A surface Pt atom (bonded to 9 Pt, and to C of the adsorbate; 0.2 Å above the adsorbate-free surface's top heavy atom; one of 2 alike) beside reacted AlMe3 (split into CH3Al (on Pt) and 2 × CH3 (on Pt)) on clean (111) surface of platinum (θ = 0.94 nm⁻²) was studied in r2SCAN ΔSCF on r2SCAN+rVV10 geometries (remark: its lab check passed, but had no case like this; other products may be lower), where its Pt 4f7/2 core-level binding energy relative to EF (calibrated against one experimental peak) equals 71.54 eV, its Pt 4f7/2 binding energy shift relative to the substrate peak equals 0.48 eV, its ΔBE_initial(Pt 4f7/2) vs. substrate peak equals 0.01 eV and its final-state term of ΔEB(Pt 4f7/2) relative to the substrate peak equals 0.47 eV.